## single gas-phase pair of neutral Na and K atoms, lowest electronic state found
scalar-relativistic r²SCAN results
energy of the next electron configuration found above the lowest at 0.35 Å separation: 0.93 eV
energy of the next electron configuration found above the lowest at 0.5 Å separation: 0.26 eV
energy of the next electron configuration found above the lowest at 0.6 Å separation: 0.11 eV
energy of the next electron configuration found above the lowest at 0.7 Å separation: 0.22 eV
energy of the next electron configuration found above the lowest at 0.8 Å separation: 0.47 eV
energy of the next electron configuration found above the lowest at 0.9 Å separation: 0.66 eV

## single gas-phase pair of neutral Sr and Ta atoms, lowest electronic state found
scalar-relativistic r²SCAN results
energy of the next electron configuration found above the lowest at 1.3 Å separation: 0.82 eV
energy of the next electron configuration found above the lowest at 1.4 Å separation: 0.29 eV
energy of the next electron configuration found above the lowest at 1.5 Å separation: 0.11 eV
energy of the next electron configuration found above the lowest at 1.6 Å separation: 0.32 eV
energy of the next electron configuration found above the lowest at 1.8 Å separation: 0.09 eV
energy of the next electron configuration found above the lowest at 2 Å separation: 0.23 eV